Computed values

According to r2SCAN+rVV10, a surface O atom (bonded to H and Si, and to Ta of the adsorbate; donating an H bond to O; level with the adsorbate-free surface's top heavy atom) beside intact adsorbed TaF5 on SiO2(101) (α-cristobalite, single SiOH: 4.9 nm⁻²) (θ = 0.61 nm⁻²) has an O-H bond distance of 0.98 Å, an O-Si bond distance of 1.68 Å, an interatomic distance of the O-Ta bond (substrate to adsorbate) of 2.22 Å and a r(H···O) as hydrogen-bond donor of 2.10 Å. According to r2SCAN+rVV10, a surface O atom (bonded to H and 2 Al, and to Ga of the adsorbate; donating 2 H bonds to O; level with the adsorbate-free surface's top heavy atom) beside intact adsorbed GaCl on hydroxyl-covered (0001) face of alpha-Al2O3 bearing 15.3 bridged OH groups per square nanometre (θ = 0.73 nm⁻²) (remark: partly dissociated, with a bond stretched by over 18%) has an O-H bond distance of 0.98 Å, a min. O-Al bond distance of 1.85 Å, an O-Al bond length (max) of 1.98 Å, an interatomic distance of the O-Ga bond (substrate to adsorbate) of 2.17 Å and a shortest donated H···O hydrogen-bond length of 1.99 Å.